amorphous InGaZnO4, Ga atom (bonded to 4 O; 3.68 Å from the defect) at an O vacancy (charge +2; the missing O was bonded to 2 In and 1 Ga; nearest metals In at 2.3 Å, Ga at 2.9 Å, In at 3.0 Å, Ga at 3.7 Å and Ga at 3.8 Å)
functional: r²SCAN
remark: such values missed their lab check; a learned potential made the glass
⁷¹Ga quadrupolar coupling constant C_Q: -9.7 MHz
η (EFG): 0.85